Computed values

r2SCAN meta-GGA gives P at a vacancy trap on the Ti sublattice of orthorhombic TiSi [Pnma] (2 Si and 6 Ti around P, after a single Si atom has migrated from its regular site to one normally occupied by Ti) a lowest of the three local vibrational mode energies of P (host atoms fixed) of 37 meV, a ħω_2 of P in the frozen host (ω1 ≤ ω2 ≤ ω3) of 37 meV and a highest vibrational mode energy ħω of P (host atoms fixed) of 39 meV.